Task: estimate the DFT-r2SCAN result for Fe2SiO4 (space group Pnma).
Answer: magnetization M 0.00 Bohr magnetons per atom

Q: What does r²SCAN+U fit to orders give for the cesium nickel palladium fluoride Cs2NiPdF6 (space group P4/mmm)?
A: The magnon bandwidth W from a fit to the energies of magnetic configurations is 350 meV, the Curie–Weiss temperature ΘCW from exchange parameters fitted to magnetic orderings is -678 K, the magnon velocity from energy mapping is 45.1 km/s and the molecular-field Néel point (fit to ordered spin states) is 898 K.

Q: What does DFT-r2SCAN give for Zr2BI (space group P6_3/mmc) (NM calculation)?
A: The cell volume per atom is 20.1 Å³ per atom.

Q: What does DFT-PBE give for the niobium iron arsenide NbFeAs (space group Pnma)?
A: The bulk elastic modulus is 216 GPa.

Q: What does DFT-r2SCAN give for Mn4NiRh2Pd intermetallic (space group P4/mmm)?
A: The E_f is -0.42 eV/atom.

Q: What does DFT-r2SCAN give for TlPdSb2O8 (space group Immm)?
A: The maximum magnetic moment on an individual atom is 0.52 Bohr magnetons, the saturation magnetic polarisation Js is 0.00 T and the magnetic energy difference ΔE = E_other − EFM (lowest-energy other order) is -77 meV per magnetic atom.

Task: estimate the DFT-r2SCAN result for TiNi6Al intermetallic (space group P4/mmm).
Answer: E_f -0.45 eV/atom

Q: What does r²SCAN+rVV10 give for the aluminum chromium fluoride AlCrF5 (space group C2/c)?
A: The calculated energy gap is 1.98 eV.

Task: estimate the r²SCAN+U with independent particles and HSE06's gap, at 589 nm result for tetragonal MgMn2O4 (gap: HSE06, wavelength: 589, thickness: 500).
Answer: index of refraction at λ = 589 nm (if hν is below the direct bandgap) 2.08 and double refraction at 589 nm (if that is longer than the direct-gap wavelength) 0.309

Task: estimate the DFT-HSE06 result for Ho2SiO5 (space group P2_1/c).
Answer: E_f -3.51 eV/atom

Task: estimate the DFT-r2SCAN result for EuB2OF6 (space group P1).
Answer: cell volume per atom 11.2 Å³ per atom

Task: estimate the DFT (LDA) result for the lanthanum bismuth arsenide La2BiAs (space group R-3m) (compare: mixture).
Answer: volume V calculated within the local density approximation (LDA) 30.92 Å³ per atom and energy of formation ΔEf (DFT-LDA) -1.288 eV/atom